Computed values

compound; symmetry; method; result
LiBF4; I41/amd; PBEsol; magnetic moment 0.00 μB/atom
K4SeS; I4_1/amd, tetragonal; r²SCAN with independent particles and HSE06's gap, at long wavelengths; "long-wave birefringence by independent particles 0.000; long-wave refractive index by independent particles 1.78"